DFT results

When V₂RuPaO₈ (space group Cmmm, orthorhombic) is calculated with r2SCAN+U shifted to the HSE06 gap, the refractive index for 589 nm light polarised parallel to the a-axis is 3.56, the refractive index nb at 589 nm is 5.32 and the refractive index along the c axis at 589 nm is 3.13.
When WRb₂ClF₆ (space group P1, triclinic) is calculated with r2SCAN+U shifted to the HSE06 gap, the RI at 589 nm (vibration direction 36° from b) is 1.54, the 589 nm refractive index along an indicatrix axis inclined at 5° to a is 1.56 and the index of refraction at 589 nm for light polarized 20° from the c-axis is 1.57.
When Cs2PbI4 (space group C2/m) is calculated with r2SCAN+rVV10 shifted to the HSE06 gap, the 589 nm refractive index along an indicatrix axis inclined at 6° to a is 2.14, the 589 nm index of refraction with vibration direction nearly normal to (001) is 2.18 and the refractive index nb at 589 nm is 2.22.
We ran r2SCAN shifted to the HSE06 gap on ScNaSiS₄ (space group P2₁/m, monoclinic) and found that its 589 nm index of refraction with vibration direction nearly normal to (001) is 2.31, its refractive index nb at 589 nm is 2.35 and its 589 nm refractive index along an indicatrix axis inclined at 7° to a is 2.45.
When C₁₄H₁₀F₂N₂O₂ (space group P2₁/c, monoclinic) is calculated with r2SCAN+rVV10 shifted to the HSE06 gap, the index of refraction at 589 nm for light polarized 38° from the c-axis is 1.64, the 589 nm refractive index along an indicatrix axis inclined at 41° to a is 1.96 and the refractive index nb at 589 nm is 2.01.
We ran r2SCAN shifted to the HSE06 gap on K4BiPu3O12 (space group I4/mmm) and found that its refractive index perpendicular to the c axis at 589 nm is 2.65 and its refractive index along the c axis at 589 nm is 2.87.
When MnP₄O₁₂ (space group P2₁, monoclinic) is calculated with r2SCAN+U shifted to the HSE06 gap, the refractive index nb at 589 nm is 1.72, the 589 nm refractive index along an indicatrix axis inclined at 26° to a is 1.73 and the index of refraction at 589 nm for light polarized 38° from the c-axis is 1.87.
We ran r2SCAN shifted to the HSE06 gap on MgCuBa₂Sb₂F₁₄ (space group P1̄, triclinic) and found that its 589 nm refractive index along an indicatrix axis inclined at 24° to a is 1.57, its RI at 589 nm (vibration direction 50° from b) is 1.57 and its index of refraction at 589 nm for light polarized 40° from the c-axis is 1.59.